DFT results

[r2SCAN+rVV10] CuTaWO7 (copper tantalum tungsten oxide) (P1): ΔHf = -2.02 eV/atom
[r²SCAN] YAP (YAlO3): ΔHf = -3.64 eV/atom [lab value: formation enthalpy -1813.4 kJ/mol (perovskite, 298 K)]
[r²SCAN] As2 Ba5 C1 (P21): ΔHf = -0.88 eV/atom
[r2SCAN+rVV10] Tl8BaSnTe6 (thallium barium tin telluride) (I4/m): ΔHf = -0.56 eV/atom
[r²SCAN] Br2 C1 Sc2 (P-3m1): ΔHf = -1.51 eV/atom
[r²SCAN] TaV2C2 (C2/m): ΔHf = -0.63 eV/atom
[r²SCAN] intermetallic Sc2Mn7 (P1): ΔHf = -0.07 eV/atom
[r²SCAN] BaSr2Be6As6 (P-31m): ΔHf = -0.69 eV/atom
[r2SCAN+rVV10] LaGeP2 (P21): ΔHf = -0.91 eV/atom
[r2SCAN+rVV10] Nd2Pd3Sb4 (neodymium palladium antimonide) (P-4m2): ΔHf = -0.85 eV/atom
[r2SCAN+rVV10] Bi1 Sb1 Se3 (P21/m): ΔHf = -0.33 eV/atom
[r2SCAN+rVV10] BiGaO2 (bismuth gallium oxide) (Ibam): ΔHf = -1.31 eV/atom
[r2SCAN+rVV10] Bi3 Sb1 Se2 Te4 (R-3m): ΔHf = -0.31 eV/atom
[r2SCAN+rVV10] InTe2 (indium telluride) (Cc): ΔHf = -0.26 eV/atom
[r2SCAN+rVV10] HgNiSe2 (mercury nickel selenide) (P-3m1): ΔHf = -0.18 eV/atom
[r2SCAN+rVV10] YPtTiTe5 (yttrium platinum titanium telluride) (P-1): ΔHf = -0.86 eV/atom